Calculated properties

monoclinic HfO2, aluminum–fluorine complex (AlHf–FO) by hybrid DFT (HSE06) (remark: the host may rearrange around Al_Hf–F_O(+2); shallow levels aren't counted) → maximum stable defect charge q 2 e